First-principles data

Task: estimate the DFT-r2SCAN result for a Zn atom (bonded to 4 O; 2.99 Å from the defect) at an O vacancy holding two H (charge 0; as two H on metals; the missing O was bonded to 2 In and 2 Zn; nearest metals In at 2.1 Å, Zn at 2.3 Å, In at 2.4 Å, Zn at 2.6 Å and Zn at 3.7 Å) in amorphous InGaZnO_x (In/Ga/Zn molar ratio 5/1/3) (remark: not checked against measurements; a learned potential made the glass; with the core hole its sign may differ).
Answer: initial-state contribution to the Zn 1s binding energy shift from the average over Zn atoms in the defect-free film 0.05 eV and ΔE<sub>B</sub>(Zn 1s, initial state) with respect to the same site in the defect-free cell -0.14 eV

Task: estimate the transition-state theory on r2SCAN+rVV10 result for the ligand transfer F* + BF2Cl → Cl* + BF3, which hands Cl to a top Hf atom (originally bonded to 6 F) on (100) surface of HfF<sub>4</sub> (simulation cell with a 1.52 nm² cross-section parallel to the surface) (remark: this method missed its lab check on barriers; the products lie above the transition state).
Answer: log10 of the first-order rate constant in s⁻¹ for reaction of the adsorbed reactant at 150 °C 11.4, log10 of the first-order rate constant in s⁻¹ for reaction of the adsorbed reactant at 250 °C 11.7 and log10 of the first-order rate constant in s⁻¹ for reaction of the adsorbed reactant at 350 °C 12.0